formula	symmetry	system	functional	remark	surface energy [J/m2]
ordered Ga₀.₈Al₀.₂P	I4̄m2, No. 119	(100) surface plane, 5.8 Å slab	PET-MAD-S 1.6 (machine-learned potential)	-	1.0
Ga₂AlAsSb₂	Imm2, No. 44	(010) surface plane, 8.5 Å slab	LAK	doubtful: it includes the strain energy of another functional's geometry	0.6
TiVSi4	F222	(110) surface, 8.1 Å film	revPBE	doubtful: it includes the strain energy of another functional's geometry	2.2
B₂AsSb	P3m1, No. 156	(112̄0) surface plane, 7.1 Å slab	PBEsol+D3(BJ)	doubtful: it includes the strain energy of another functional's geometry	1.5